Calculated properties

- ZrPt2Se6 (space group P-3m1), Ta substituting for Zr, 1 in 4: PET-OMat-S (machine-learned potential) (remark: doubtful: it includes the strain energy of another functional's geometry) substitutional energy 1.85 eV
- xifengite (Fe$_{5}$Si$_{3}$), substitutional beryllium on the silicon site (Be$_{Si}$), substituted fraction x = 1/12: PBEsol substitutional energy 1.01 eV
- Pt$_{2}$PdGe (space group Fmmm), substitutional silicon on the germanium site (Si$_{Ge}$), substituted fraction x = 1/8: HSE06 substitutional energy -0.55 eV
- zinc-blende CdS (space group F-43m), Pd substituting for Cd, 1 in 16: rVV10 (remark: doubtful: it includes the strain energy of another functional's geometry) substitutional energy 2.29 eV
- WH (space group P$\bar{3}$m1), substitutional tantalum on the tungsten site (Ta$_{W}$), substituted fraction x = 1/18: r²SCAN substitutional energy -0.36 eV
- antiperovskite La$_{3}$AlN (space group Pm$\bar{3}$m), substitutional germanium on the aluminum site (Ge$_{Al}$), substituted fraction x = 1/8: MS-PBEl (remark: doubtful: it includes the strain energy of another functional's geometry) substitutional energy -0.77 eV
- Mg$_{2}$Si (space group Pnma), substitutional cadmium on the magnesium site (Cd$_{Mg}$) (13-fold site), substituted fraction x = 1/32: vdW-DF2 (remark: doubtful: it includes the strain energy of another functional's geometry) substitutional energy 0.75 eV
- Sc2Pt4AlSi (space group Amm2), Ag substituting for Pt (next to 2 Al, 4 Pt, 4 Sc and 1 Si), 1 in 24: MACE-MPA-0 (machine-learned potential) substitutional energy 1.66 eV